DFT results

Ca2DyO3 in P-3m1, trigonal by DFT-HSE06 => calculated band gap 0.00 eV
Ba2ZrPdO6 in Fm-3m, cubic by DFT-HSE06 => calculated band gap 2.68 eV
ordered Ga0.75Al0.25N in Amm2, orthorhombic, under uniaxial strain of +3% in the [001] direction, other dimensions fixed by DFT-r2SCAN => calculated band gap 2.40 eV; vs experiment: Ga0.75Al0.25N (alloy, amorphous): optical gap 4.1 eV (film, from transmission cutoff near 300 nm, UV-visible transmission)
ordered Zn0.5Cd0.5As2 in P2/m, monoclinic by DFT-HSE06 => calculated band gap 0.00 eV
ordered MoSb0.5P0.5 in Pmn21, orthorhombic by DFT-r2SCAN => calculated band gap 0.00 eV
Al7N4Sb3 in R3m, rhombohedral by DFT-HSE06 => calculated band gap 0.00 eV
Li9NSe3 in Pm-3m, cubic by DSH => calculated band gap 3.90 eV
ordered Zn0.5Cd0.5Te in P-4m2, tetragonal, 2:2 superlattice by DFT-HSE06 => calculated band gap 1.79 eV
alpha-Ti in P63/mmc, hexagonal, ε_biax = -2.4% in the (10-10) plane by HISS => calculated band gap 0.00 eV; vs experiment: unstrained Ti (P63/mmc): band gap 0 eV (a metal, no gap)
Ti5Zn in P4/mmm, tetragonal by BEEF-vdW => calculated band gap 0.00 eV
Si in Ia-3, -0.5% biaxial strain in the (111) plane by DFT-HSE06 => calculated band gap 0.00 eV; vs experiment: unstrained Si (BC8, Ia-3): band gap 0.03 eV (direct)
MoRu2Si in P4/mmm, tetragonal by SCAN+rVV10 => calculated band gap 0.00 eV